Simulation summary

formula	space group	case	method	result	measured
Br3 Cr1 Rb1	P21/c, No. 14	-	r2SCAN+rVV10	theoretical density 4.22 g/cc; atomization energy per atom 3.22 eV per atom	-
VOF2 (vanadium oxydifluoride)	Cc, No. 9	-	r2SCAN+rVV10	theoretical density 3.67 g/cc; energy relative to competing phases 23 meV/atom; atomization energy per atom 5.40 eV per atom	VOF2 (phase not stated): density = 3.396 g/cm³ (293 K, pycnometry)
B1 Be2 F2 O3 Tl1	R32, No. 155	-	r2SCAN+rVV10	theoretical density 4.88 g/cc; energy relative to competing phases -23 meV/atom; atomization energy per atom 5.77 eV per atom	-
CsLu2Cu3Se5	Cmcm	-	r2SCAN meta-GGA	theoretical density 6.99 g/cc; energy relative to competing phases 14 meV/atom; atomization energy per atom 4.32 eV per atom	-
Cu1 Fe1 Pd1	P3m1, No. 156	-	r2SCAN meta-GGA	theoretical density 9.55 g/cc; atomization energy per atom 4.21 eV per atom; DOS at E_F 0.473 per eV per atom	-
Sc2 Si3 Zr3	P63/mcm, No. 193	-	DFT (PBE)	theoretical density 4.86 g/cc; energy relative to competing phases 19 meV/atom; atomization energy per atom 5.87 eV per atom; DOS at E_F 0.44 per eV per atom	-
Ba1 Cs2 Te2	C2/c, No. 15	-	r2SCAN meta-GGA	theoretical density 3.57 g/cc; energy relative to competing phases 110 meV/atom; atomization energy per atom 3.07 eV per atom	-
Ni3 V1	I4/mmm, No. 139	-	r2SCAN meta-GGA	theoretical density 8.66 g/cc; energy relative to competing phases 23 meV/atom; atomization energy per atom 4.86 eV per atom; DOS at E_F 0.53 per eV per atom	-
CeNb2O6	Pmma	-	r2SCAN+U	theoretical density 5.67 g/cc	-
V2O5 (vanadium pentoxide)	P-3m1, No. 164	-	r2SCAN meta-GGA	theoretical density 2.25 g/cc; atomization energy per atom 5.78 eV per atom	V2O5 (orthorhombic, Pmmn): density = 3.35 g/cm³, cohesive energy = 3802 kJ/mol (atomization energy at 0 K)
Cu2MnVS4	Pm	-	r2SCAN meta-GGA	theoretical density 4.51 g/cc; energy relative to competing phases 84 meV/atom; atomization energy per atom 4.23 eV per atom; DOS at E_F 0.14 per eV per atom	-
F2 O8 V9	R-3m, No. 166	-	r2SCAN+rVV10	theoretical density 5.46 g/cc; atomization energy per atom 6.01 eV per atom	-
Au1 Br1 Cl2 Cs1	I4/mcm, No. 140	-	r2SCAN+rVV10	theoretical density 5.24 g/cc; energy relative to competing phases -1 meV/atom; atomization energy per atom 2.96 eV per atom; DOS at E_F 0.07 per eV per atom	-
La1 Pd2 Sn2	P4/nmm, No. 129	-	r2SCAN meta-GGA	theoretical density 8.60 g/cc; atomization energy per atom 4.59 eV per atom; DOS at E_F 0.53 per eV per atom	-
Bi1 Np1 Pt1	F-43m, No. 216	-	r2SCAN meta-GGA	theoretical density 13.49 g/cc; energy relative to competing phases -144 meV/atom; atomization energy per atom 5.02 eV per atom; DOS at E_F 0.03 per eV per atom	-
TaON	Pmn21	-	r2SCAN meta-GGA	theoretical density 9.88 g/cc; energy relative to competing phases 127 meV/atom	-
Cs3 F11 K2 Ni3	P4mm, No. 99	-	r2SCAN+U	theoretical density 4.63 g/cc; energy relative to competing phases 22 meV/atom	-
C8 F2 Ta5 Ti4	P3m1, No. 156	-	r2SCAN+rVV10	theoretical density 9.60 g/cc; energy relative to competing phases 35 meV/atom; atomization energy per atom 7.82 eV per atom; DOS at E_F 0.30 per eV per atom	-
Be2 Os1	P-62m, No. 189	no spin	DFT (PBE)	theoretical density 10.52 g/cc; atomization energy per atom 5.20 eV per atom; DOS at E_F 0.39 per eV per atom	-
Br5 Cl1 Cu1 Nb1	P1, No. 1	-	r2SCAN+D4	theoretical density 4.32 g/cc	-
Bi2Al2Cr2O9	P2	-	r2SCAN meta-GGA	theoretical density 6.51 g/cc; energy relative to competing phases 84 meV/atom; atomization energy per atom 5.23 eV per atom	-
TeO3	R-3c	-	r2SCAN+rVV10	theoretical density 6.42 g/cc; energy relative to competing phases -74 meV/atom; atomization energy per atom 3.78 eV per atom	density = 5.07 g/cm³
C2 Mo2 Ti1	Pbcn, No. 60	-	DFT (PBEsol)	theoretical density 7.71 g/cc; DOS at E_F 0.43 per eV per atom	-
Cd2Fe2O5	Ima2	-	r2SCAN+rVV10	theoretical density 6.45 g/cc; energy relative to competing phases 59 meV/atom; atomization energy per atom 4.46 eV per atom	-
K2S	Fm-3m	-	r2SCAN+rVV10	theoretical density 1.84 g/cc; energy relative to competing phases -173 meV/atom; atomization energy per atom 2.91 eV per atom	density = 1.805 g/cm³ (287 K), cohesive energy = 2.89 eV per atom (heats of formation)
O4 Th1 Ti1	I41/amd, No. 141	-	r2SCAN meta-GGA	theoretical density 6.38 g/cc; energy relative to competing phases 33 meV/atom; atomization energy per atom 7.39 eV per atom	-
Al3 Cr1 O12 V2	C2/m, No. 12	-	r2SCAN meta-GGA	theoretical density 3.74 g/cc; energy relative to competing phases 44 meV/atom; atomization energy per atom 5.90 eV per atom	-
B10 Er3 Mo2	P6/mmm, No. 191	-	DFT (PBE)	theoretical density 8.65 g/cc; energy relative to competing phases 61 meV/atom; DOS at E_F 0.23 per eV per atom	-
Cr2 K1 O6 Ru1	C2221, No. 20	-	r2SCAN meta-GGA	theoretical density 3.91 g/cc; energy relative to competing phases 45 meV/atom; atomization energy per atom 5.05 eV per atom	-
Ca2 Mg1 N2	I4/mmm, No. 139	-	r2SCAN meta-GGA	theoretical density 2.60 g/cc; energy relative to competing phases 172 meV/atom; atomization energy per atom 3.89 eV per atom	-
Co3S4 (tricobalt tetrasulfide)	P-3m1, No. 164	-	r2SCAN meta-GGA	theoretical density 4.23 g/cc; energy relative to competing phases 115 meV/atom; atomization energy per atom 4.14 eV per atom; DOS at E_F 0.37 per eV per atom	Co3S4 (phase not stated): density = 4.86 g/cm³ (cubic)
SmO(OH)	P63mc	-	vdW-DF-cx	theoretical density 6.73 g/cc; energy relative to competing phases 148 meV/atom	-